Calculated properties

[r²SCAN] InGaZnO4 (amorphous, low density, 4.75 g/cm³), O atom (bonded to 3 In; 3.54 Å from the defect) at an O vacancy holding one H (charge +1; as H on metal; the missing O was bonded to 2 In and 1 Zn; nearest metals In at 2.1 Å, Zn at 2.5 Å, In at 2.6 Å, Zn at 2.9 Å and Zn at 3.7 Å) (remark: not checked against measurements; a learned potential made the glass; without the cell's charged background, about 0.2 eV higher per unit of positive charge; with the core hole its sign may differ): initial-state O 1s binding energy relative to the average for oxygen in the defect-free film = 0.11 eV, initial-state O 1s core-level binding energy shift relative to the same atom in the defect-free structure = -0.12 eV
[transition-state theory on r2SCAN+rVV10] methyl-functionalized amorphous SiO2 (model of SiOCH) with 2.8 Si-CH3/nm² and 1.4 OH/nm², reaction WF6 → WF5* + F* (opening one of the surface's Si-O bonds), 1.45 nm² supercell, gas pressure 10 Pa (remark: this method missed its lab check on sticking probabilities; one patch of a glass that a learned potential made; the slab may have a lower form; with estimated vibrations): log₁₀ of the Arrhenius prefactor for the surface reaction starting from the adsorbed state, in s⁻¹, at 250 °C = 11.2, log10(k/s⁻¹) from the adsorbed state at 250 °C = 2.0